Simulation summary

Within DFT (PBEsol), In7GaP3As5 (P1) is found to have a computed energy of the lowest unoccupied state relative to the highest occupied state of 0.000 eV.
The neutral hydrogen interstitial (H$_{\mathrm{i}}$) in InSe$_{3}$Y (#156) (35-atom supercell) was studied in rVV10, where its computed energy of the lowest unoccupied state relative to the highest occupied state equals 0.000 eV.
Silver at the manganese position (AgMn) (next to 4 Al and 4 Mn) in AlCoMn$_{2}$ (#216) (doped with 6.25% silver) was studied in DFT (PBEsol) (remark: doubtful), where its computed energy of the lowest unoccupied state relative to the highest occupied state equals 0.000 eV.
Phosphorus at the tellurium position (PTe) in ordered CdS$_{0.625}$Se$_{0.125}$Te$_{0.25}$ (#25) (1 of 4 replaced) was studied in HISS, where its computed energy of the lowest unoccupied state relative to the highest occupied state equals 0.000 eV and its largest local spin magnetic moment μ$_{spin}$ equals 0.404 μB.